Computed values

HSE12 gives the (11-20) surface of PtPd (P-6m2) (6.8 Å film) a vacuum work function of 4.9 eV. r2SCAN+D4 predicts that a sheet of AlB7N4P4 (Cm) (2 layers) (remark: doubtful: the k-mesh, or the interpolation on it, may be too coarse) has a vacuum work function of 5.2 eV. DFT (LDA) gives the (11-20) surface of Mg4IrPdIn2 (P-6m2) (9.2 Å film) a vacuum work function of 3.9 eV. DFT-PBEsol predicts that the (100) surface of V7Mo2 (C2/m) (13.5 Å film) has a vacuum work function of 3.9 eV.